Calculated properties

DFT-HSE06 run on Nb₃W (R-3m, No. 166), neutral W-on-Nb antisite defect (W_Nb), 32-atom host supercell, Nb-rich regime (remark: doubtful: it includes the strain energy of another functional's geometry) finished: formation energy = -0.05 eV
r2SCAN-L run on TiNbWAl (F-43m, No. 216), neutral Ti-on-W antisite defect (Ti_W), supercell size: 32 atoms, reference: pure elements (remark: doubtful: it includes the strain energy of another functional's geometry) finished: formation energy = 0.51 eV
SevenNet-l3i5 (machine-learned potential) run on CaNbSi2O7 (C2), neutral O vacancy (site 2 of 4), 33-atom cell, from the pure elements finished: formation energy = 5.41 eV
DFT-r2SCAN run on Zr3InN (Cmcm), neutral Zr vacancy (15-fold site), 30-atom cell, from the pure elements finished: formation energy = 3.34 eV
r2SCAN+SOC run on LaPtCu4 (F-43m), neutral Pt vacancy, 24-atom cell, from the pure elements finished: formation energy = 1.92 eV
WC run on Au₃Ag (Pmm2, No. 25), neutral Au-on-Ag antisite defect (Au_Ag), 32-atom host supercell, Ag-rich regime (remark: doubtful: it includes the strain energy of another functional's geometry) finished: formation energy = 0.13 eV
r2SCAN+rVV10 run on Tl2MnSnTe4 (I-42m), neutral Te-on-Sn antisite, 32-atom cell, from the pure elements (remark: not the ground state) finished: formation energy = 1.70 eV
DFT-PBEsol run on HfFe₆Ga₆ (Immm, No. 71), neutral vacant Fe site (Va_Fe) (site 2 of 2), supercell size: 26 atoms, reference: pure elements finished: formation energy = 1.75 eV
DFT-r2SCAN run on AsP3 (R3), neutral As interstitial, 36-atom cell, P-rich finished: formation energy = 2.16 eV
DFT (LDA) run on Na₂LiTlCl₆ (R3, No. 146), neutral vacant Cl site (Va_Cl) (site 1 of 2), supercell size: 40 atoms, reference: pure elements (remark: doubtful: it includes the strain energy of another functional's geometry) finished: formation energy = 2.03 eV
DFT-r2SCAN run on LaRuCoB₂ (I-4m2, No. 119), neutral native La interstitial (Laᵢ), supercell size: 25 atoms, reference: pure elements finished: formation energy = 4.36 eV
DFT-PBEsol run on ordered Cd₀.₇₅Zn₀.₂₅Se (Pm, No. 6), neutral vacant Se site (Va_Se) (site 1 of 4), supercell size: 32 atoms, reference: pure elements finished: formation energy = 2.54 eV
DFT-r2SCAN run on Pt3Cu4 (R3), neutral Cu vacancy (site 1 of 2), 28-atom cell, Pt-rich finished: formation energy = 1.14 eV
MACE-MPA-0 (machine-learned potential) run on CdSb₂O₆ (P-31m, No. 162), neutral vacant Sb site (Va_Sb), supercell size: 27 atoms, reference: pure elements finished: formation energy = 12.37 eV
DFT-r2SCAN run on Sc₆AgTe₂ (P-62m, No. 189), neutral Ag-on-Te antisite defect (Ag_Te), supercell size: 27 atoms, reference: pure elements finished: formation energy = 2.91 eV
r2SCAN+rVV10 run on Ge2Sb4STe7 (Cm), neutral Sb-on-Ge antisite (6-fold site), 42-atom cell, from the pure elements finished: formation energy = 0.17 eV